Calculated properties

HSE06 predicts that 2H-MoS2 [P63/mmc] has a calculated maximum bandgap in the neighbourhood of the Fermi energy of 1.342 eV and a calculated electronic gap between occupied and empty levels of 1.342 eV.